Computed values

| crystal | space group | theory | remark | energy of mixing ΔE_mix (reference states: Ta3Ru4Al and Ta3Ir4Al, both in space group P4/mmm) [meV atom⁻¹] |
|---|---|---|---|---|
| tetragonal Ta6Ir5Ru3Al2 | I4mm, #107 | PBEsol | doubtful: the cell and its end members may not have kept one structure | 34.96 |